Calculated properties

We ran r²SCAN on the V_Ta–B complex in tetragonal N5 Ta4 (I4/m) (B coordinated by 3 N) (remark: not checked against measurements) and found that its interstitial B–vacancy binding energy without zero-point correction (positive = attractive) is 2.06 eV and its E_bind(B_i–vacancy) incl. ZPE (attraction positive) is 2.07 eV.
We ran LC-ωPBE + transition-state theory with a kT/h prefactor on a threefold-coordinated Ga atom with one dangling bond and three N neighbours, near the interface between SiO2 and GaN(1-100) (0.7 Å into the GaN from interface 2, total charge 0, reaction: Ga• + HF → Ga-F + H) (remark: one path at one site in one model; an end point may not be fully relaxed; more than one step, with one saddle converged; not checked against measurements) and found that its log10 of the ZPE-corrected forward rate constant in s⁻¹ at 125 °C is -6.4, its log10 of the ZPE-corrected forward rate constant in s⁻¹ at 400 °C is 1.7, its log10 of the ZPE-corrected reverse rate constant in s⁻¹ at 125 °C is -1.3 and its log10 of the ZPE-corrected reverse rate constant in s⁻¹ at 400 °C is 4.7.
When MoCl4 adsorbed on Mo(110) precovered with 10.7 NH per nm² (1.12 nm² cell) is calculated with rev-vdW-DF2 (remark: an adsorbed state may be short-lived), the ΔWF on adsorption is 2.03 eV and the wavenumber of the stiffest harmonic adsorbate mode is 286 cm-1.
When a Ga atom (bonded to 4 O and 1 H; to 4 O without the defect; 1.84 Å from the defect) at an O vacancy holding two H (charge 0; as two H on metals; the missing O was bonded to 3 Ga; nearest metals Ga at 1.9 Å, Ga at 2.3 Å, Ga at 2.7 Å, Ga at 3.0 Å and Ga at 3.3 Å) in a-In-Ga-O (cation ratio In:Ga = 1:2) is calculated with HSE06 on r²SCAN geometries (remark: such values missed their lab check; a learned potential made the glass; includes a lasting rearrangement of the glass), the gallium-71 quadrupolar coupling C_Q is 22.5 MHz.